{"formula": "monazite-type LaAsO₄", "case": "point defect P_{As}, 1/4 substitution", "xc": "hybrid DFT (HSE06)", "a [Å]": 6.712, "lattice constant b [Å]": 7.203, "c-axis lattice parameter [Å]": 8.393, "average distance from the impurity site to the 4 nearest atoms [Å]": 1.544, "ΔV_atom/V_atom [%]": -1.806}